Computed values

SnPb4Te5 (C2/m, no. 12), In-on-Pb substitution (site 1 of 2), 1 in 12
functional: r2SCAN
lattice constant a: 7.939 Å
lattice constant b: 4.584 Å
lattice constant c: 18.91 Å
mean distance from the doped site to its 6 nearest neighbours: 3.208 Å
change in volume per atom: -0.968 %